Computed values

* Th2Zr2N3 [No. 12], neutral N vacancy (V_N), under nitrogen-rich conditions: r2SCAN meta-GGA ΔEf 4.1 eV